Mo(OH)Cl$_{4}$/Mo(111); r2SCAN+rVV10//rev-vdW-DF2 (remark: the same calculation in rev-vdW-DF2 missed its lab check; some starts fell apart, so it may be short-lived); formation energy relative to Mo(s), HCl(g), H$_{2}$O(g) and H$_{2}$(g): -8.30 eV